Simulation summary

compound	symmetry	system	theory	remark	result
Nb2GeN	P63/mmc	(10-10) surface	r²SCAN	-	work function 3.9 eV
Tm2InTe	Cmcm	-	r²SCAN	-	mean atomic volume 27 Å³ per atom
Pt5Ge	C2/m	-	r²SCAN	-	net magnetization 0.0 Bohr magnetons per atom
Ca$_{12}$Fe$_{4}$GaAl$_{3}$Zr$_{8}$Si$_{4}$O$_{48}$	No. 5	-	r2SCAN+U	-	computed VBM–CBM gap 3.3 eV
Na2SiAs2	Ibam	-	rev-vdW-DF2	-	mean atomic volume 24 Å³ per atom
gamma-Ca2SiO4	Pnma	-	HSE06 with spin-orbit coupling where it matters, at 300 K	-	n-type DOS effective mass m$_{d}$* at the HSE06 level 0.55 mₑ
Na2GeO3	Cmc21	(100) surface	r²SCAN	-	γ$_{surf}$ 0.5 J/m^2
(01$\bar{1}$5)-oriented VCo$_{2}$Ga$_{4}$ surface	No. 166	-	r²SCAN	on (01−15), next to Co	energy barrier for dissociating gaseous CH$_{4}$ on the surface (r²SCAN) 1.02 eV; DFT-r2SCAN transition-state energy for bond cleavage in CH$_{4}$ 1.02 eV
(241)-oriented dysprosium oxymolybdate surface	No. 15	-	r²SCAN	-	γ$_{surf}$ 1.0 J/m^2
HfNb$_{2}$C$_{2}$	No. 71	interstitial nitrogen (N$_{\mathrm{i}}$)	r²SCAN	-	E$_{bind}$ (single N interstitial) 2.93 eV; volume change on inserting one N atom -1.8 Å3; N-induced change in net cell magnetic moment (one atom added) 0.00 μB
Mn2Al2As	C2/m	(112) surface	r²SCAN	-	work function 4.3 eV
LaAl$_{2}$Ge$_{2}$	No. 164	-	r2SCAN+rVV10	metallic, and in good metals electrons carry most of the heat	κ$_{e}$ at room temperature (Wiedemann–Franz, r2SCAN) 30.00 W m⁻¹ K⁻¹; average sound velocity v$_{m}$ 3.07 km s⁻¹; fastest elastic wave speed in any crystal direction 5.66 km s⁻¹; speed of the slowest acoustic mode in its slowest direction 2.30 km s⁻¹; characteristic acoustic impedance of the polycrystalline material 25.4 MRayl; amorphous limit of the lattice thermal conductivity at room temperature from the Cahill model 0.69 W m⁻¹ K⁻¹
Zr$_{8}$N$_{7}$	No. 12	-	PBEsol	-	G-modulus 138 GPa; tensile modulus 348 GPa
(211)-oriented CaZn$_{2}$Ga surface	No. 62	-	r²SCAN	perhaps lowered by a distortion	γ$_{surf}$ 0.9 J/m^2
CaB$_{2}$C$_{6}$	No. 42	-	r²SCAN	-	net magnetization 0.0 Bohr magnetons per atom
calcium scandate	No. 227	no spin	r2SCAN+U+rVV10	-	computed VBM–CBM gap 4.3 eV
BaBS$_{3}$	No. 14	-	r2SCAN+rVV10	-	net magnetization 0.0 Bohr magnetons per atom
Sr3NdMn2O8	Amm2	-	r²SCAN	4f moments left out; the magnetic order is undecided	maximum magnetic moment on an individual atom 2.97 μB; volume magnetization μ$_{0M}$ 0.45 T; modulus of the electron spin polarization P(E$_{F}$) 100 %; lowest energy among non-FM spin configurations, referenced to FM 2 meV per magnetic atom
CaAg$_{8}$Al$_{7}$Te$_{16}$	No. 82	-	HSEsol	-	mass per unit volume 5.33 g/cc; decomposition energy ΔE$_{d}$ (compound minus competing phases) 57 meV per atom
(021)-oriented CaLa$_{8}$Sc$_{7}$O$_{24}$ surface	No. 2	-	PBEsol	-	work function 5.8 eV
(102)-oriented BeGa$_{2}$GeN$_{4}$ surface	No. 121	-	r²SCAN	-	ionization potential 5.5 eV
NaCaSc$_{3}$Te$_{6}$	No. 5	-	r2SCAN+rVV10	-	net magnetization 0.0 Bohr magnetons per atom
ZnBe$_{3}$Te$_{4}$	No. 215	start: r²SCAN	G0W0 from r2SCAN	-	smallest vertical quasi-particle gap at the G₀W₀ level with an r²SCAN reference 3.14 eV; difference between the direct and fundamental band gaps (G0W0 from r2SCAN) 0.00 eV
(001)-oriented Ho$_{4}$Ni$_{3}$Zn surface	No. 25	-	r²SCAN	on the first side of (001), N next to Ho, H to Ho and Ni	dissociation barrier of adsorbed NH$_{3}$ (r2SCAN) 0.58 eV; r2SCAN dissociative adsorption energy of NH$_{3}$ (adjacent fragments) -2.12 eV; DFT-r2SCAN transition-state energy for bond cleavage in NH$_{3}$ -0.247 eV